First-principles data

With r2SCAN, we obtain for the Pd-Sn-Bi compound Pd₁₂Sn₃Bi in P4/mmm a lightness in the CIE L*a*b* color space of 85, an a* of 0.00, a CIELAB b* (+ yellow, − blue) of 2 and a CIE 1976 a,b chroma of 2.